formula  space group  theory  remark  ΔE$_f$ [eV per atom]
CoAg$_3$C$_6$As$_6$  P-31m, No. 162  PBEsol  -  1.43
Mg$_2$PbZnSe$_4$  I-42m, No. 121  PBEsol  -  -0.81
RuPtNiAl3  P4mm  r2SCAN  -  -0.85
ordered Na$_{1.5}$Li$_{0.5}$SrSe$_2$  Cm, No. 8  PET-MAD-S 1.6 (machine-learned potential)  -  -1.72
PtCdAg$_2$  P4mm, No. 99  MACE-MPA-0 (machine-learned potential)  -  -0.10
NaLaOsH$_6$  F-43m, No. 216  r2SCAN+rVV10+SOC  -  -0.59
BaZn2P2  I4/mmm  optB88-vdW  -  -0.73
GaAl$_2$Sb$_3$  P3m1, No. 156  PET-OMAD-S (machine-learned potential)  -  -0.12
Mg4CoNiO6  C2/m  r2SCAN+rVV10  doubtful: it includes the strain energy of another functional's geometry  -2.41
HfS  I4$_1$md, No. 109  RPA@r2SCAN  -  -1.68
TiCo$_5$S$_6$  P-31m, No. 162  LDA  doubtful: it includes the strain energy of another functional's geometry  -0.69
PtZn$_2$Al  Pmmn, No. 59  PET-OMAD-S (machine-learned potential)  -  -0.51